Calculated properties

bare cubic TaN(100), distorted, surface Ta atom (bonded to 3 N, and to 2 O of the adsorbate; 0.2 Å above the adsorbate-free surface's top heavy atom) beside reacted O3 (split into 3 × O (on Ta)), coverage 0.65 per nm² by r²SCAN on r²SCAN+rVV10 geometries (remark: the thin slab distorts; the surface is metastable, as it has a lower form; other products may be lower) -> Bader atomic charge q(Ta) in the electronic ground state 2.40 e, net Bader charge of the core-ionized tantalum atom, core-hole charge included 1.97 e
bare Ta(110) surface, surface Ta atom (bonded to H and 10 Ta, and to O of the adsorbate; level with the adsorbate-free surface's top heavy atom) beside reacted H2O (split into OH (on Ta) and H (on Ta)), θ = 0.81 nm⁻² by r²SCAN on r²SCAN+rVV10 geometries (remark: other products may be lower) -> Bader atomic charge q(Ta) in the electronic ground state 0.37 e, net Bader charge of the core-ionized tantalum atom, core-hole charge included -0.32 e